## yttrium copper oxide Y2Cu2O5 (space group No. 189)
r²SCAN+U results
ρ_calc: 5.14 g/cm³